First-principles data

| Compound | Case | Functional | Remark | Result |
|---|---|---|---|---|
| amorphous SiO2 with 1.4 free OH per nm² | etch step (*O)SiF3 + HF(g) → *OH + SiF4(g) (HF breaking the last Si-O back bond, with a neighbouring group of the surface as the proton's relay; once the site has reacted with 2 HF), at the Si that starts bonded to F at 1.56, F at 1.57, F at 1.58 and O at 1.59 Å, whose 1.59 Å bond breaks, 1.45 nm² cell | transition-state theory on rev-vdW-DF2//r2SCAN+rVV10 | r2SCAN+rVV10 missed its lab check on barriers; a lower path may exist; one patch of a glass that a learned potential made; one site of one small amorphous model; the surface is metastable, as it has a lower form | base-10 logarithm of the reaction rate in s⁻¹ per unoccupied site, starting from the gaseous reactant at 1 Torr and 25 °C -20.9; base-10 logarithm of the reaction rate in s⁻¹ per unoccupied site, starting from the gaseous reactant at 1 Torr and 250 °C -11.0; base-10 logarithm of the reaction rate in s⁻¹ per unoccupied site, starting from the gaseous reactant at 1 Torr and 600 °C -5.7; log10(k/s⁻¹) for barrier crossing from the adsorbed state at 25 °C -17.5; log10(k/s⁻¹) for barrier crossing from the adsorbed state at 250 °C -4.9; log10(k/s⁻¹) for barrier crossing from the adsorbed state at 600 °C 1.9 |
| H-capped Ge(111) surface, one H per top-layer Ge atom | reaction Ge-H* + HfCl4 → Ge-HfCl3* + HCl (ligand exchange on a hydrogen-ended surface), 1.25 nm² slab cell | transition-state theory on r2SCAN+rVV10 | not checked against measurements | log₁₀ of the rate of crossing the barrier from the gas, per free site, in s⁻¹, at p = 1 Torr and T = 100 °C -17.1; log₁₀ of the rate of crossing the barrier from the gas, per free site, in s⁻¹, at p = 1 Torr and T = 200 °C -13.2; log₁₀ of the rate of crossing the barrier from the gas, per free site, in s⁻¹, at p = 1 Torr and T = 300 °C -10.6; log₁₀ of the rate of crossing the barrier from the gas, per free site, in s⁻¹, at p = 1 Torr and T = 400 °C -8.8; log10(k/s⁻¹) from the adsorbed state at 100 °C -10.5; log10(k/s⁻¹) from the adsorbed state at 200 °C -5.6 |